DFT results

Formula & Symmetry & Case & Theory & Remark & Result \\
\hline
NbSiSb & P4/nmm & - & r²SCAN+SOC & The undoped crystal's own electrons and holes change the coefficient by 10 μV/K or more up to 10²¹ per cm³ at 300 K, up to 10²¹ at 600 K and up to 10²¹ at 900 K, and the second set's often at heavier doping and lower temperature too. Those values, of which some even have their sign reversed, hang on the overlap, and on giving electrons and holes the same relaxation time. HSE06 gives these bands no gap & intrinsic thermopower at 300 K -7 μV K⁻¹; intrinsic thermopower at 600 K -9 μV K⁻¹; intrinsic thermopower at 900 K -8 μV K⁻¹ \\
triclinic ZnGa$_{2}$Te$_{3}$S & P1 & at 300 K & r²SCAN+rVV10 & - & lattice thermal conductivity κ$_{L}$ 7.0 W m-1 K-1; isotopically pure κ$_{ph}$ 7.2 W m-1 K-1; lattice contribution to the thermal conductivity with 100 nm grains 3.4 W m-1 K-1; thermal diffusivity α (lattice only) 4.9 mm²/s; isochoric heat capacity per unit volume 1.42 MJ/(m³ K); anharmonic phonon linewidth as a percentage of phonon frequency (weighted by heat capacity) 1.1 \\
trigonal CsMo$_{3}$Br$_{3}$Cl$_{4}$ & P$\bar{3}$1c & - & r²SCAN+U+rVV10 & without LO-TO splitting & highest phonon wavenumber at q = 0 (without LO–TO splitting) 369 cm⁻¹ \\
PrSbO4 & P21/c & - & r²SCAN & - & frequency of the highest phonon mode 773 cm⁻¹; highest LO phonon frequency at Γ 773 cm⁻¹; mean phonon frequency 355 cm⁻¹; Debye temperature from the first moment of the phonon density of states 680 K; maximum phonon gap width Δω$_{max}$ 0 cm⁻¹; energy of zero-point lattice vibrations 66.0 meV per atom \\
tetragonal Cs$_{2}$CuMnCl$_{6}$ & P4/nmm & - & r²SCAN+U+rVV10 & - & root mean square atomic displacement (Cs, ∥ c, 298 K) 0.138 Å; r.m.s. amplitude of thermal vibration of Cs transverse to the c-axis at T = 298 K 0.127 Å; root mean square atomic displacement (Cu, ∥ c, 298 K) 0.183 Å; r.m.s. amplitude of thermal vibration of Cu transverse to the c-axis at T = 298 K 0.095 Å; root mean square atomic displacement (Mn, ∥ c, 298 K) 0.106 Å; r.m.s. amplitude of thermal vibration of Mn transverse to the c-axis at T = 298 K 0.114 Å \\
trigonal MgPdF$_{6}$ & P$\bar{3}$1c & conduction-band electrons & HSE06+SOC & - & Seebeck coefficient (1e+18 cm⁻³ doping, 600 K) -828 μV K⁻¹; Seebeck coefficient (1e+19 cm⁻³ doping, 600 K) -630 μV K⁻¹; Seebeck coefficient (1e+20 cm⁻³ doping, 600 K) -432 μV K⁻¹; Seebeck coefficient (1e+21 cm⁻³ doping, 600 K) -236 μV K⁻¹ \\
triclinic La$_{4}$Zr$_{3}$O$_{12}$ & P$\bar{1}$ & at 300 K & r²SCAN & - & force from third-order IFCs as % of that from second-order IFCs at classical thermal displacements 14; four-phonon percentage of the total scattering rate of heat-carrying phonons 5; coherences' conductivity κ$_{C}$ as a percentage of total lattice thermal conductivity 11 \\
tetragonal ThNCl & P4/nmm & - & r²SCAN & - & constant-volume specific heat capacity at 298 K 0.227 kJ/(kg K) \\
monoclinic Mg(ClO$_{3}$)$_{2}$·2H$_{2}$O & P2$_{1}$/c & conduction-band electrons & HSE06+SOC & - & Seebeck coefficient (1e+18 cm⁻³ doping, 600 K) -763 μV K⁻¹; Seebeck coefficient (1e+19 cm⁻³ doping, 600 K) -564 μV K⁻¹; Seebeck coefficient (1e+20 cm⁻³ doping, 600 K) -368 μV K⁻¹; Seebeck coefficient (1e+21 cm⁻³ doping, 600 K) -184 μV K⁻¹ \\
CeMn(AsO4)2 & I-4m2 & - & r²SCAN+U & - & root mean square atomic displacement (Ce, ∥ c, 298 K) 0.062 Å; r.m.s. amplitude of thermal vibration of Ce transverse to the c-axis at T = 298 K 0.071 Å; root mean square atomic displacement (Mn, ∥ c, 298 K) 0.098 Å; r.m.s. amplitude of thermal vibration of Mn transverse to the c-axis at T = 298 K 0.098 Å; root mean square atomic displacement (As, ∥ c, 298 K) 0.063 Å; r.m.s. amplitude of thermal vibration of As transverse to the c-axis at T = 298 K 0.079 Å \\
orthorhombic TbCoO$_{3}$ & - & at 600 K & r²SCAN+U & - & lattice thermal conductivity κ$_{L}$ of an individual 100 nm crystallite along the a axis 3.5 W m-1 K-1; lattice thermal conductivity along the b axis within a single 100 nm grain 3.5 W m-1 K-1; intragrain lattice thermal conductivity along c for a grain size of 100 nm 3.3 W m-1 K-1 \\
triclinic BiCoO(AsO$_{4}$) & P$\bar{1}$ & - & r²SCAN+U & - & mean vibrational wavenumber of the Bi sublattice 109 cm⁻¹; mean vibrational wavenumber of the Co sublattice 195 cm⁻¹; mean vibrational wavenumber of the As sublattice 327 cm⁻¹; mean vibrational wavenumber of the O sublattice 440 cm⁻¹ \\